Task: estimate the PET-MAD-S 1.6 (machine-learned potential) result for the point defect Al_As (site 2 of 2) in Sc8As3Se4 [C2/m] (substituted fraction x = 1/6).
Answer: substitution energy 3.29 eV

Task: estimate the rev-vdW-DF2 result for the neutral point defect V_Rh (5-fold site) in Sr2Rh3PtGa4 intermetallic [P-4m2] (periodic cell with 30 atoms).
Answer: N(E) within ~0.4 eV of EF 0.459 states/eV per atom

Q: What does HSE give for the point defect Ge_Al in TiPtAl intermetallic [P6_3/mmc] (substituted fraction x = 1/12)?
A: The N(E) within ~0.4 eV of EF is 0.489 states/eV per atom.

Task: estimate the r2SCAN+D3(BJ)+SOC result for the point defect F_S (site 4 of 4) in 6R-TaS2 [R3m] (substituted fraction x = 1/16) (remark: doubtful: it includes the strain energy of another functional's geometry).
Answer: substitution energy -1.70 eV

Task: estimate the r²SCAN result for In substituting for Zn in LaZnSi [P63/mmc] (1 in 12).
Answer: unit-cell parameter a 4.230 Å, cell parameter along the c axis 17.69 Å, average distance from the dopant site to its 3 nearest neighbors 2.579 Å and relative change in mean atomic volume 1.078 %

Task: estimate the GGA-PBEsol result for cadmium arsenide (CdAs2) [I4_122].
Answer: cell volume per atom 24.7 A^3/atom

Task: estimate the MS1 result for Sc3As2Te [C2/m].
Answer: cell volume per atom 22.3 A^3/atom

Task: estimate the DFT-LDA result for the point defect Ti_Zr in zirconium carbide (Zr2C) [P-3m1] (doped with 25% titanium).
Answer: N(E) within ~0.4 eV of EF 0.853 states/eV per atom

Q: What does SevenNet-0 (machine-learned potential) give for the point defect Co_Ni (site 1 of 4) in MgSc3Ni8 intermetallic [Cm] (substituted fraction x = 1/24)?
A: The substitution energy is 0.37 eV.

Task: estimate the HSE result for a (10-10) slab of magnesium zinc fluoride (MgZn2F6) [P-31m] (17.7 Å slab).
Answer: mean nearest-neighbor separation 1.997 Å, geometric slab thickness excluding atomic radii 16.38 Å and shortest interatomic distance 1.884 Å

Q: What does HSE give for a neutral H interstitial in YAgPd6O8 [Pm-3] (32-atom cell, from the pure elements) (remark: doubtful: it includes the strain energy of another functional's geometry)?
A: The formation energy E_f is 1.27 eV.

Task: estimate the HSE result for the point defect Pb_In (6-fold site) in a sheet of indium selenide (In3Se4) (substituted fraction x = 1/12).
Answer: substitution energy 0.19 eV